Ca<sub>2</sub>Se<sub>5</sub>Sn<sub>2</sub> [Cmc2<sub>1</sub>, orthorhombic] | HSE06 | calculated least direct gap: 0.91 eV | calculated band gap with spin-orbit coupling: 0.43 eV | calculated least direct gap with spin-orbit coupling: 0.89 eV